Compound & Symmetry & System & Functional & Remark & Substitution energy [eV] \\
\hline
orthorhombic Ga3NiLa4 & No. 25 & Zr dopant on a La site (ZrLa) (9-fold site), substituted fraction x = 1/16 & GGA-PBEsol & - & 0.4 \\
tetragonal MnYbSb2 & No. 129 & Pb dopant on a Sb site (PbSb) (8-fold site), substituted fraction x = 1/16 & r²SCAN & doubtful & 0.7 \\
macedonite (lead titanate) & - & Ru dopant on a Ti site (RuTi), substituted fraction x = 1/8 & r²SCAN & - & 7.3 \\
Mo3Pd13 & Amm2 & Ni substituting for Pd (site 1 of 7), 1 in 26 & HSE & - & 0.6 \\
orthorhombic Na2KBO3 & No. 59 & Sr dopant on a Na site (SrNa), substituted fraction x = 1/8 & GGA-PBEsol & - & 0.3 \\
NiAs-type aluminum phosphide & No. 194 & As dopant on an Al site (AsAl), substituted fraction x = 1/18 & SevenNet-l3i5 (machine-learned potential) & - & 1.5 \\
Cs3PoSe & P-6 & Sb substituting for Po (site 2 of 2), 1 in 6 & r²SCAN & doubtful: the run may have ended in a false, metastable or unconverged electronic or spin state & 2.4 \\
cubic Cr23C6 & No. 225 & Ga dopant on a Cr site (GaCr) (4-fold site), substituted fraction x = 1/23 & r2SCAN+rVV10 & - & 0.3 \\
cubic Al2Nb3C & No. 213 & Zn dopant on an Al site (ZnAl), substituted fraction x = 1/8 & BEEF-vdW & - & 0.4 \\
cubic AlZn7 & No. 225 & Hg dopant on an Al site (HgAl), substituted fraction x = 1/4 & r²SCAN & - & 0.5 \\
SrLuCuSe3 & Cmcm & P substituting for Se (5-fold site), 1 in 18 & r²SCAN & - & 2.3 \\
tetragonal Li2K2SSe & No. 99 & P dopant on a S site (PS), substituted fraction x = 1/4 & GGA-PBEsol & - & 3.3 \\
hexagonal Sn3Sc5 & No. 193 & Ga dopant on a Sn site (GaSn), substituted fraction x = 1/12 & PET-MAD-S 1.6 (machine-learned potential) & - & 0.4 \\
cubic CuRhZrMg & No. 216 & Hf dopant on a Zr site (HfZr), substituted fraction x = 1/8 & PET-OMAD-S (machine-learned potential) & - & 0.0 \\
D019 InNi3 & - & Cd dopant on an In site (CdIn), substituted fraction x = 1/6 & GGA-PBEsol & - & 0.8 \\
MnP-type tungsten phosphide & No. 62 & Bi dopant on a P site (BiP), substituted fraction x = 1/16 & r2SCAN-L & doubtful: it includes the strain energy of another functional's geometry & 4.1 \\
Sc3Te4 & P-1 & P substituting for Te (4-fold site), 1 in 20 & GGA-PBEsol & - & 0.4 \\
rhombohedral SnPbAg2Cl6 & No. 146 & F dopant on a Cl site (FCl) (site 1 of 2), substituted fraction x = 1/24 & GGA-PBEsol & - & -1.4 \\
Ti2WMoSe8 & Imm2 & As substituting for Se (site 3 of 4), 1 in 16 & PET-OMat-S (machine-learned potential) & doubtful: it includes the strain energy of another functional's geometry & 1.8 \\
paraelectric SbSI & Pnma & P substituting for Sb, 1 in 8 & optB88-vdW & doubtful: it includes the strain energy of another functional's geometry & 0.8 \\
Sc4Ir3 & R-3m & Ti substituting for Sc (7-fold site), 1 in 16 & PET-OMAD-S (machine-learned potential) & - & 0.2 \\
orthorhombic Cu4AuLa2Si3 & No. 21 & Sb dopant on a Si site (SbSi) (4-fold site), substituted fraction x = 1/9 & PET-OMAD-S (machine-learned potential) & - & -0.4 \\
rhombohedral Sc4C2Bi & No. 166 & Pb dopant on a Bi site (PbBi), substituted fraction x = 1/4 & r²SCAN & - & 0.0 \\
Ti2SnS6 & P-31m & Bi substituting for Ti, 1 in 6 & r2SCAN+D3(BJ) & - & 4.3 \\